Calculated properties

tetragonal Cd-Zn-Sn-Bi compound CdZnSn2Bi4 in #82, 4.5 GPa | r²SCAN (remark: without LO-TO splitting) | highest-frequency Γ mode without LO–TO splitting 191 cm-1
Sr4Se2BrCl3 in Cm, on the lattice of Sr4Te2BrCl3 | r²SCAN | calculated band gap E_g 3.80 eV